Computed values

pristine InAs (110) facet, F atom (bonded to In of the surface) of the adsorbed product of the step WF6 → WF5* + F*, areal coverage of 0.64 per square nanometer; r2SCAN+rVV10 (remark: the product may have lower forms); F(adsorbate)-In(surface) bond distance: 1.98 Å; vertical position with respect to the top non-H surface atom prior to adsorption: 1.2 Å